Q: What does PET-OMat-S (machine-learned potential) give for HfZrNb4N6 (hafnium zirconium niobium nitride) (space group C2/m)?
A: The minimum optical phonon frequency ω_min at the Γ point (imaginary modes negative) is -60.08 1/cm.

Task: estimate the GGA-PBE result for YIn2GaO6 (yttrium indium gallium oxide) (space group R3).
Answer: minimum optical phonon frequency ω_min at the Γ point (imaginary modes negative) 130.9 1/cm

Q: What does GGA-PBE give for In2AlP3 (indium aluminum phosphide) (space group P3m1) (+2% biaxial strain in the (11-20) plane, other dimensions held)?
A: The minimum optical phonon frequency ω_min at the Γ point (imaginary modes negative) is 53.05 1/cm.

Q: What does PET-OMAD-S (machine-learned potential) give for wurtzite cadmium(II) selenide (+1.6% biaxial strain in the (11-20) plane)?
A: The minimum optical phonon frequency ω_min at the Γ point (imaginary modes negative) is 34.10 1/cm.